formula	symmetry	method	remark	theoretical minimum direct band gap [eV]
monoclinic TiLi3SbO6	C2	hybrid DFT (HSE06)	-	4.83
HoGaO3	P63cm	hybrid DFT (HSE06)	4f levels left out	4.78